gas-phase silylation reaction PtCl2(CO)2 + Si2Cl6 → Pt(SiCl3)Cl(CO)2 + SiCl4; ωB97X-D3(BJ); Pt-Si distance (new bond in the first product) 2.31 Å; Pt-Si Mayer bond order (new bond in the first product) 0.91; Hirshfeld charge on the Pt in the first product 0.21 e; Si-Cl distance (new bond in the second product) 2.02 Å; Si-Cl Mayer bond order (new bond in the second product) 1.25; Hirshfeld charge on the Si in the second product 0.34 e
gas-phase silylation reaction PtCl2(CO)2 + SiHCl3 → Pt(SiCl3)Cl(CO)2 + HCl; ωB97X-D3(BJ); Pt-Si distance (new bond in the first product) 2.31 Å; Pt-Si Mayer bond order (new bond in the first product) 0.91; Hirshfeld charge on the Pt in the first product 0.21 e; H-Cl distance (new bond in the second product) 1.28 Å; H-Cl Mayer bond order (new bond in the second product) 0.99